Simulation summary

β-SiC, interstitial H atom adjacent to P replacing Si, 3C polytype, charge +1, spin 1/2, about C3v symmetry, nucleus: C with 1 H at 1.09 Å and 3 Si at 1.86 Å, 2.82 Å from the atom with the most spin | r2SCAN on HSE06 geometries (remark: this charge is never the stable one) | net unpaired spin inside the atomic Voronoi polyhedron: 0.045 electrons
monoclinic HfO2, Y replacing Hf adjacent to Lu replacing Hf, charge -1, spin 1/2, about C1 symmetry, nucleus: Hf with 7 O at 2.05 to 2.21 Å, 2.1 Å from the atom with the most spin | PBEsol on HSE06 geometries (remark: this charge is never the stable one) | net unpaired spin inside the atomic Voronoi polyhedron: -0.012 electrons
diamond cubic Si (space group #227), interstitial Cr atom adjacent to In on a lattice site, charge 0, spin 5/2, about C3v symmetry, nucleus: Si with 4 Si at 2.35 to 2.42 Å and 1 Cr at 2.74 Å, 2.74 Å from the atom with the most spin, mean of 3 alike | PBEsol on HSE06 geometries | net unpaired spin inside the atomic Voronoi polyhedron: 0.074 electrons
wurtzite AlN, Fe replacing Al, charge +1, spin 2, about C3v symmetry, nucleus: Fe with 4 N at 1.89 to 1.91 Å, part of the defect and with the most spin | HSE06 hybrid DFT | net unpaired spin inside the atomic Voronoi polyhedron: 3.700 electrons | s contribution to the site's PAW-sphere spin magnetisation: 0.020 electrons | integrated p spin density inside the atomic PAW sphere: 0.063 electrons | d contribution to the site's PAW-sphere spin magnetisation: 3.537 electrons